Simulation summary

## BaSiBO₄F in Cc
r2SCAN results
enthalpy of formation: -3.2 eV atom⁻¹

## Cs2MgGeTe2Se2 in P-421m
HSEsol results
enthalpy of formation: -0.9 eV atom⁻¹

## Ta₁₁Ru₆Hg₂ in Cmmm
r2SCAN results
enthalpy of formation: -0.3 eV atom⁻¹

## BiCoO3 in P21/m
r2SCAN+U results
enthalpy of formation: -1.3 eV atom⁻¹